Simulation summary

Ga2PAs (C2/m) was studied in DFT-r2SCAN, where its lattice constant a equals 13.18 Å, its b-axis lattice constant equals 3.926 Å, its unit cell dimension c equals 6.801 Å, its ρ equals 4.701 g/cc, its mean nearest-neighbor separation equals 2.355 Å and its cell angle beta (conventional cell) equals 99.86 degrees.